{"compound": "clean Si(001)-(2×1) surface", "system": "band of the Si-H stretch of SiH bonded to three Si (one mode per cell) at the reacting site after the step SiH2Cl2(g) → SiHCl2* + H* (at the two atoms of one dimer (bare Si and bare Si)), cell area 2.4 nm²", "method": "DFT-PBEsol", "remark": "the product may have lower forms", "harmonic wavenumber [cm-1]": 2094}
{"compound": "α-cristobalite SiO2(101) slab bearing 4.9 single silanols (≡Si-OH) per square nanometer of surface", "system": "band of the O-H stretch of hydrogen-bonded OH bonded to Si (one mode per cell) at the reacting site after the step O-HfCl3* + H2O → O-HfCl2(OH)* + HCl (earlier: HfCl4 binds at O-H and loses Cl as HCl), cell area 1.6 nm²", "method": "r²SCAN+rVV10", "remark": "such values missed their lab check in r2SCAN+rVV10; the product may have lower forms", "harmonic wavenumber [cm-1]": 3408, "harmonic wavenumber with D in place of H [cm-1]": 2489}